When RuO4 adsorbed on dried amorphous SiO2, with strained, exposed Si and 1.4 free OH per nm² (1.45 nm² cell) is calculated with transition-state theory on rev-vdW-DF2//r2SCAN+rVV10 (remark: not checked against measurements; one patch of a glass that a learned potential made; the slab has a lower form), the Arrhenius desorption activation energy of the intact molecule at 250 °C is 0.54 eV, the 150 °C rate constant for desorption as the intact molecule, as log10(k/s⁻¹) is 10.3, the 250 °C rate constant for desorption as the intact molecule, as log10(k/s⁻¹) is 11.6, the 350 °C rate constant for desorption as the intact molecule, as log10(k/s⁻¹) is 12.4 and the 450 °C rate constant for desorption as the intact molecule, as log10(k/s⁻¹) is 13.0.